DFT results

Q: What does DFT-r2SCAN give for Ca5MgGe2O2 (Imm2)?
A: The mean distance from Mg to its 2 nearest neighbours is 2.166 Å.